Simulation summary

compound & symmetry & method & first-neighbor distance r(W–O) [Å] & first-neighbor distance r(Sr–O) [Å] \\
\hline
Sr$_2$W$_3$O$_{10}$ & C2/m & r2SCAN+U & 1.77 & 2.47 \\